When the O-loss channel forming IrOBr⁻ in DEA to gaseous IrO2Br is calculated with r²SCAN-D4//ωB97X-D3(BJ) (remark: not checked against measurements; a ground state's spin is unsure), the thermochemical reaction threshold ΔE(0 K) is 2.74 eV.

We ran ωB97M-V//ωB97X-D3(BJ) on the gas-phase dissociative ionization e⁻ + PHMe2 → PHMe + CH3⁺ + 2 e⁻ (remark: not checked against measurements) and found that its thermochemical reaction threshold ΔE(0 K) is 12.85 eV.

When the gas-phase dissociative electron attachment e⁻ + InMe(NCO) → InMe + NCO⁻ is calculated with r²SCAN-D4//ωB97X-D3(BJ) (remark: not checked against measurements), the thermochemical reaction threshold ΔE(0 K) is -0.64 eV.

We ran B2GP-PLYP-D3(BJ)//ωB97X-D3(BJ) on the gas-phase ion-pair formation e⁻ + Ti(NMe2)4 → Ti(NMe2)3⁺ + NMe2⁻ + e⁻ (remark: not checked against measurements) and found that its thermochemical reaction threshold ΔE(0 K) is 8.47 eV.

We ran CCSD(T)//ωB97X-D3(BJ) on the F-loss channel forming NbOF2⁻ in DEA to gaseous NbOF3 (remark: not checked against measurements; some of this molecule's thresholds have a large triples correction) and found that its thermochemical reaction threshold ΔE(0 K) is 4.57 eV.

We ran PBE0-D3(BJ)//ωB97X-D3(BJ) on the gas-phase dissociative electron attachment e⁻ + GeMeBr → GeMe⁻ + Br (remark: not checked against measurements) and found that its thermochemical reaction threshold ΔE(0 K) is 2.75 eV.

When the gas-phase dissociative electron attachment e⁻ + SnHMe3 → SnMe3 + H⁻ is calculated with ωB97M-V//ωB97X-D3(BJ) (remark: not checked against measurements), the thermochemical reaction threshold ΔE(0 K) is 2.48 eV.

When the reaction TiF2(g) + e⁻ → TiF⁺(g) + F(g) + 2e⁻ is calculated with r²SCAN-D4//ωB97X-D3(BJ) (remark: not checked against measurements), the thermochemical reaction threshold ΔE(0 K) is 13.58 eV.

When the Ba⁺ + Br + 2e⁻ channel of gas-phase BaBr electron ionization is calculated with B2GP-PLYP-D3(BJ)//ωB97X-D3(BJ) (remark: not checked against measurements), the thermochemical reaction threshold ΔE(0 K) is 9.30 eV.

When the gas-phase ion-pair formation e⁻ + GeH(OMe)2 → GeH(OMe)⁻ + OCH3⁺ (rearranged) + e⁻ is calculated with B2GP-PLYP-D3(BJ)//ωB97X-D3(BJ) (remark: not checked against measurements), the thermochemical reaction threshold ΔE(0 K) is 8.81 eV.

We ran B2GP-PLYP-D3(BJ)//ωB97X-D3(BJ) on the gas-phase dissociative electron attachment e⁻ + GeMe3(SMe) → GeMe3 + SMe⁻ (remark: not checked against measurements) and found that its thermochemical reaction threshold ΔE(0 K) is 1.67 eV.

When the gas-phase ion-pair formation e⁻ + ZrCl3(NMe2) → ZrCl2(NMe2)⁺ + Cl⁻ + e⁻ is calculated with r²SCAN-D4//ωB97X-D3(BJ) (remark: not checked against measurements), the thermochemical reaction threshold ΔE(0 K) is 8.22 eV.